Calculated properties

- YPdZn4 in F-43m, Zr substituting for Y, 1 in 4: HSE DOS within ~0.4 eV of E<sub>F</sub> 0.408 states/eV per atom